Simulation summary

Task: estimate the r2SCAN+D3(BJ) result for neutral interstitial fluorine in monoclinic Rb$_{2}$OsF$_{2}$Cl$_{4}$ (C2/m, no. 12) (36-atom supercell).
Answer: net spin moment of the cell 9 μB and largest spin moment on one atom 1.264 μB